Crystal  Symmetry  Method  Result
UPdGa  P-62m  r²SCAN  nearest neighbours (Pd–Ga) 2.66 Å; nearest neighbours (U–Pd) 2.95 Å
Mg5TiPt6  No. 71  r²SCAN  mean Bader basin volume (Mg) 5.2 Å³; mean Bader basin volume (Ti) 9.0 Å³; mean Bader basin volume (Pt) 25.2 Å³
Cs2CuPuBr6  No. 12  r2SCAN+rVV10 shifted to the HSE06 gap  refractive index at long wavelengths 1.80; electronic permittivity 3.25; refractive index at 589 nm 1.84; birefringence at long wavelengths 0.056; birefringence at 589 nm 0.073; Abbe number 28
Ba2EuReO6  No. 225  r²SCAN  reflectance (450 nm) 14 %; reflectance (550 nm) 10 %; reflectance (633 nm) 7 %; reflectance (650 nm) 7 %